Si2Cl6 on pristine cubic (bixbyite) Y2O3(111), non-dissociative adsorption, θ = 0.52 nm⁻²; r²SCAN+rVV10 (remark: at best metastable, as a reacted form is lower in r2SCAN+rVV10); Bader charge on the adsorbate (net, positive for electron loss): -0.09 e; E_vac(after adsorption) − E_vac(before adsorption): 0.60 eV
α-cristobalite SiO2(101) at a single-silanol coverage of 4.9 groups/nm², etch step (*CH2)(*O)2SiF + HCl(g) → (*CH2)(*O)SiClF + *OH (HCl breaking the Si-O back bond; CH2 in place of one of the site's O neighbours), simulation box with 1.63 nm² in-plane area; HSE06-D3(BJ)//r²SCAN+rVV10; calculated electronic band gap of the thin slab prior to the step, with surface states included: 7.74 eV; slab HOMO energy vs. vacuum before the reaction step: -9.10 eV; lowest unoccupied level of the slab relative to the vacuum level before reaction: -1.35 eV; calculated transition-state bandgap of the thin slab with surface states: 7.26 eV; calculated Eg of the thin slab with adsorbed products, surface states included: 7.49 eV
hexagonal RhB; r²SCAN+SOC + Boltzmann transport (remark: the same calculation in r2SCAN missed its lab check); ρa(295 K), phonon-limited: 8.61 micro-ohm cm; ρph along the c axis at 295 K: 5.76 micro-ohm cm; directionally averaged electron-phonon resistivity at 295 K: 7.39 micro-ohm cm
Ag diffusing along the Σ7 (321) grain boundary with symmetric tilt about [-111] in face-centred cubic Au; RPBE (remark: the same calculation in r2SCAN missed its lab check); energy difference between substitutional Ag and the most stable state of Ag there: 0.00 eV; energy of the Ag–vacancy complex on Au sites above the most stable Ag configuration there: 0.22 eV; Ag interstitial(cy) energy relative to the Ag ground-state configuration there: 0.53 eV